Calculated properties

| crystal | space group | case | method | density of states within about 0.4 eV of the Fermi energy [states/eV per atom] |
|---|---|---|---|---|
| NbW3S6Se2 | Imm2, #44 | V(W)⁰ defect (next to 3 S and 3 Se), 24-site supercell | rVV10 | 0.419 |
| HfTi2Ge2 | P4/mbm, #127 | C(i)⁰ defect, 30-site supercell | optB88-vdW | 0.663 |